First-principles data

formula & space group & method & remark & result \\
\hline
AlRu$_{4}$Sn$_{3}$ & Im-3m, no. 229 & rMS-RPBEl & doubtful: it includes the strain energy of another functional's geometry & mixing energy relative to RuAl and RuSn in the Pm-3m structure -12.66 meV/atom \\
CSi$_{5}$ & I-4m2, no. 119 & PBEsol & doubtful: two programs disagree under PBEsol; metallic, and in good metals electrons carry most of the heat; the lattice part leaves out scattering by electrons, so may be too high & lattice thermal conductivity κ$_{L}$ along c at room temperature 31.54 W/m-K \\